Computed values

With WC, we obtain for ordered Ba0.5Sr0.5NbO3 (space group P4/mmm, #123) an electronic DOS in a window of about ±0.4 eV centered on the Fermi energy of 0.251 states/eV per atom.

Calculations on chlorine on the sulfur site (Cl_S) (next to 1 Nb, 1 Ta and 1 W) in a sheet of ordered Ta0.5Nb0.5WS4 (1-in-24 replacement) with DFT (PBE) yield an electronic DOS in a window of about ±0.4 eV centered on the Fermi energy of 0.376 states/eV per atom.